At the DFT (LDA) level, ordered W<sub>0.5</sub>Mo<sub>0.5</sub>O<sub>2</sub> in P-6m2 shows a hole mass (harmonic mean over directions) of 0.476 m_e.

According to TPSS, Ga<sub>2</sub>Al<sub>2</sub>SbPAs<sub>2</sub> in Aem2 has a hole mass (harmonic mean over directions) of 0.189 m_e.

At the DFT-r2SCAN level, the tin silicide SnSi<sub>11</sub> in C2 shows a hole mass (harmonic mean over directions) of 0.210 m_e.

According to WC, the rubidium calcium hydride Rb<sub>2</sub>CaH<sub>4</sub> in I4/mmm ((110)-plane biaxial strain: -3%) has a hole mass (harmonic mean over directions) of 1.250 m_e, an energy relative to the unstrained cell of 5.227 meV/atom and a mean in-plane stress, positive in tension of -1.440 GPa.

According to optB88-vdW, the gallium indium phosphide Ga<sub>2</sub>InP<sub>3</sub> in P3m1 has a hole mass (harmonic mean over directions) of 0.186 m_e.

At the GLLB-SC level, GeSi3O8 in C2 (-1.5% uniaxial strain along [010]) shows a hole mass (harmonic mean over directions) of 2.842 m_e.

At the DFT-r2SCAN level, ordered In0.5Ga0.5AlO3 in #164 shows a hole mass (harmonic mean over directions) of 1.477 m_e.

According to DFT-PBEsol, the scandium aluminum gallium oxide Sc<sub>2</sub>AlGaO<sub>6</sub> in Cm (same cell size and shape as In<sub>2</sub>AlGaO<sub>6</sub>) (remark: doubtful) has a hole mass (harmonic mean over directions) of 2.528 m_e.

According to GLLB-SC, GeO in Cmc21 has a hole mass (harmonic mean over directions) of 1.188 m_e.

According to revPBE, PbGeCl<sub>6</sub> in P312 (remark: doubtful) has a hole mass (harmonic mean over directions) of 4.325 m_e.

According to DFT-r2SCAN, PbTi<sub>2</sub>SiO<sub>8</sub> in P3m1 (at a pressure of 3 GPa) (remark: doubtful) has a hole mass (harmonic mean over directions) of 1.381 m_e.

According to DFT-PBE, Cs2CdSnCl6 in P4/mmm has a hole mass (harmonic mean over directions) of 0.202 m_e.